DFT results

formula  symmetry  system  functional  result  experimental value
Ti$_8$GaC$_4$  I4/m  temperature: 1000, phases: crystal  r2SCAN  volume of the crystal at 1000 K from ab initio molecular dynamics 13.65 Å³ per atom  -
NdIrSi$_3$  I4mm  -  r2SCAN  bulk modulus K 135 GPa  -
TiNiSi-type MnCoSi  -  -  r2SCAN  ΔH$_f$ -0.5 eV atom⁻¹  -
AuGeTe(0001)  P$\bar{3}$m1  -  r2SCAN+D4  surface energy γ 0.1 J/m^2  -
Sc2Sb  P4/nmm  -  r2SCAN+rVV10  G 48 GPa; Young's modulus of elasticity 120 GPa  -
Ba$_3$W$_2$O$_9$  R$\bar{3}$c  V$_{O}^{0}$ defect  r2SCAN  M$_{tot}$(with vacancy) − M$_{tot}$(pristine) 0.00 μB  -
VMo(131)  Cmmm  -  r2SCAN  surface energy γ 3.2 J/m^2  -
K$_2$MgSe$_2$  Ibam  -  HSE06  theoretical minimum direct band gap 3.66 eV  -
Mn$_3$Co$_3$Ga$_2$(0001)  R3m  -  r2SCAN  r²SCAN adsorption energy of F -1.534 eV  -
vacancy-ordered double perovskite rubidium hexachlorotitanate  -  -  r2SCAN+rVV10  volumetric mass density 3.00 g cm⁻³; signed distance to the hull of all other phases (positive above) -123 meV atom⁻¹; cohesive energy (E$_{coh}$) 3.80 eV atom⁻¹  density = 2.92 g/cm³ (298 K)
BiTa$_3$O$_9$  P2$_1$/m  -  r2SCAN  bulk modulus K 120 GPa  -
MnFePd$_6$  P4/mmm  V$_{Fe}^{0}$ defect  r2SCAN  M$_{tot}$(with vacancy) − M$_{tot}$(pristine) -3.21 μB  -